DFT results

formula & space group & case & functional & remark & ΔE relative to the WC-type structure [meV atom⁻¹] \\
\hline
zinc-blende NbN & F-43m & - & r2SCAN meta-GGA & doubtful: it includes the strain energy of another functional's geometry & 473.2 \\
MoP & P63/mmc & started as wurtzite & TPSS & doubtful: it includes the strain energy of another functional's geometry & 704.2 \\